DFT results

Q: What does the study of a defect (r2SCAN+rVV10, along one configuration coordinate) give for thallium at the cadmium position in Cd2TeSe in P-4m2?
A: The defect luminescence FWHM at 300 K is 0.34 eV and the defect electron-phonon coupling strength (Huang-Rhys S) is 26.1.

Task: estimate the DFT-r2SCAN result for LiMgPd2 (221) in Fm-3m.
Answer: specific surface energy 1.35 J m-2

Q: What does DFT-r2SCAN give for double perovskite Ca2ZnTeO6?
A: The cell volume per atom is 11.8 Å³/atom.

Task: estimate the r2SCAN0, of the electrons alone, at long wavelengths result for Sr23BeHf4O32 in Cm.
Answer: index of refraction (n) 1.749 and n_max − n_min 0.010

Q: What does DFT-PBEsol give for α-WSi2?
A: The computed bandgap is 0.00 eV.
When WSi2 (hexagonal, P6222) is measured, the band gap is 0.4 eV (film, resistivity vs temperature).

Task: estimate the DFT-r2SCAN result for Ba4TbO(BO3)3 in Cm (remark: 4f moments left out).
Answer: magnetization M 0.00 μB/atom

Q: What does DFT-r2SCAN give for the (11-1) surface of Cu2GeTeS2 in Cc?
A: The specific surface energy is 0.41 J m-2.

Q: What does HSEsol give for BaW2O6 in C2/m?
A: The computed smallest direct band-gap energy E_g,dir is 2.52 eV, the computed band gap in the presence of spin-orbit coupling is 2.41 eV, the mass per unit volume is 7.54 g/cc and the decomposition energy (negative if stable) is 46 meV per atom.

Task: estimate the r2SCAN+rVV10 result for SrZrTeO6 in P312.
Answer: bulk modulus B_0 99 GPa

Q: What does DFT-r2SCAN give for Sc3GaN2 in P63/mmc?
A: The cell volume per atom is 14.2 Å³/atom.

Task: estimate the r2SCAN+rVV10 result for ZnCN2 (01-12) in R-3m.
Answer: semilocal IP 5.65 eV and electron affinity E_ea calculated with a semilocal XC functional 3.15 eV

Task: estimate the band alignment in G0W0 (on r2SCAN's bands) result for the (101) surface of scheelite-type NaTcO4 in I41/a (remark: about 1.1 eV more on a face of like energy).
Answer: E_vac − E_VBM at the G0W0 level 8.39 eV, electron affinity from one-shot GW 3.09 eV and hole driving force for water oxidation (G0W0, pH 7) 3.14 eV

Q: What does r2SCAN+rVV10 give for Y5InSe4 in I4/m?
A: The E_f is -1.77 eV per atom.

Q: What does r2SCAN+U give for α-MnMoO4 (element: O, face: (0 0 1))?
A: The formation energy of a surface O vacancy is 3.60 eV.

Task: estimate the r2SCAN+rVV10 result for Ba4TiP4 in P-43n.
Answer: bulk modulus B_0 45 GPa

Task: estimate the DFT-r2SCAN result for Y2Fe2B2C in C2/m.
Answer: magnetization M 0.00 μB/atom

Task: estimate the DFT-r2SCAN result for Cu4Se5S (100) in Pmmn.
Answer: energy of oxygen adsorption with the regularized-restored SCAN (r²SCAN) functional 1.949 eV, r2SCAN-calculated adsorption energy E_ads for OOH 3.95 eV and difference in adsorption energy (O minus OOH) at the r2SCAN level -2.00 eV

Task: estimate the DFT-r2SCAN result for WMo2 in Fmmm.
Answer: elastic shear modulus 139 GPa and elastic modulus 359 GPa

Q: What does DFT-r2SCAN give for Cu2NiF9 in P321?
A: The E_f is -1.68 eV per atom.

Task: estimate the the study of a defect in HSE06 (with r2SCAN's lattice and size correction) result for bismuth at the barium position in BaTa2O6 in P-31m.
Answer: HSE06 donor ionization energy 1.57 eV, acceptor transition level of the defect above the valence band maximum (HSE06) 4.71 eV and min(E_T − E_V, E_C − E_T) for the deepest defect level in HSE06 1.57 eV

Task: estimate the DFT-r2SCAN result for Li2MgGeTe4 in I-42m.
Answer: cell volume per atom 31.0 Å³/atom

Q: What does DFT-r2SCAN give for BaZn11 (111) in I41/amd?
A: The specific surface energy is 1.08 J m-2.

Q: What does DFT-r2SCAN give for Zr6Ga2O in Fm-3m?
A: The cell volume per atom is 18.9 Å³/atom.

Task: estimate the DFT-r2SCAN result for K2CuTaO4 in P4/mmm.
Answer: mass per unit volume 5.32 g/cc, decomposition energy (negative if stable) 6 meV per atom and cohesive energy 5.35 eV per atom

Task: estimate the DFT-r2SCAN result for NaRhBi in P4/nmm.
Answer: bulk modulus B_0 40 GPa

Task: estimate the DFT-r2SCAN result for Ni5Ge3 in C2/c.
Answer: magnetization M 0.00 μB/atom

Task: estimate the DFT-r2SCAN result for the (101) surface of ThBi2 in Pnma.
Answer: specific surface energy 0.77 J m-2

Q: What does DFT-r2SCAN give for HfPdGe (210) in Pnma?
A: The energy of fluorine adsorption with the regularized-restored SCAN (r²SCAN) functional is -2.068 eV.

Q: What does DFT-r2SCAN give for a neutral zinc vacancy defect in Mo3Zn2N in P4132 (Zn-rich)?
A: The formation energy is 1.46 eV.

Q: What does the study of adsorption in HSE06 (starting from r2SCAN's structures) give for CaAu4Cd2 (112) in I4/mmm?
A: The HSE06 adsorption energy of O is 1.07 eV.

Q: What does a hydrogen-like model (on r2SCAN+rVV10's band mass) give for a zinc interstitial in sulphotsumoite (Bi3Te2S) (remark: a hydrogen-like estimate)?
A: The position of the defect's donor level below E_CBM is 0.00 eV and the distance of the deepest charge transition level from the closer band edge is 0.00 eV.

Task: estimate the DFT-r2SCAN result for La6ZnSi2 in Immm.
Answer: mass per unit volume 5.80 g/cc, decomposition energy (negative if stable) 30 meV per atom, cohesive energy 4.27 eV per atom and DOS at E_F 0.79 per eV per atom